Calculated properties

formula & symmetry & system & theory & remark & quadrupole coupling eQVzz/h of ⁴⁷Ti [MHz] \\
\hline
rutile TiO2 & P42/mnm & Tc on Ti's site, charge +1, spin 1, about C2 symmetry, nucleus: Ti with 6 O at 1.88 to 2.03 Å, 3.01 Å from the atom with the most spin, mean of 2 alike & PBEsol on HSE06 geometries & not checked against measurements & -15.3 \\